- TaTi2O6 in P42/mnm, tetragonal, (001) surface, 17.9 Å film: r2SCAN conduction band minimum below the vacuum level 3.61 eV